DFT results

- tetragonal niobium trialuminide (I4/mmm, No. 139), V impurity, rich limits set by the pure elements or spontaneous vacancies, ignoring other compounds: PBEsol on r2SCAN geometries (remark: the same calculation in r2SCAN missed its lab check; this route is in doubt) equilibrium activation energy for diffusion by the Al vacancy mechanism, relative to its most stable site (Nb-rich limit) 2.73 eV, Q (V_Al mechanism, equilibrium, Al-rich, from the most stable site) 5.56 eV
- cubic Al1 Os1 (Pm3̄m, No. 221), Mn impurity, rich limits set by the pure elements or spontaneous vacancies, ignoring other compounds: optB86b-vdW on r2SCAN geometries (remark: the same calculation in r2SCAN missed its lab check) equilibrium activation energy for diffusion by the Al vacancy mechanism, relative to its most stable site (Os-rich limit) 6.86 eV, Q (V_Al mechanism, equilibrium, Al-rich, from the most stable site) 8.82 eV